First-principles data

Calculations on a H dopant on a Si site in FeSi-type RuSi with HSE06 (remark: this charge state isn't settled) yield a nearest-neighbour H–Ru distance, charge state -1 of 1.80 angstrom, a displacement of H from the lattice site in charge state -1 of 0.96 angstrom, a nearest-neighbour H–Ru distance, charge state -2 of 1.79 angstrom, a displacement of H from the lattice site in charge state -2 of 0.99 angstrom, a nearest-neighbour H–Ru distance, charge state -3 of 1.84 angstrom and a displacement of H from the lattice site in charge state -3 of 0.98 angstrom.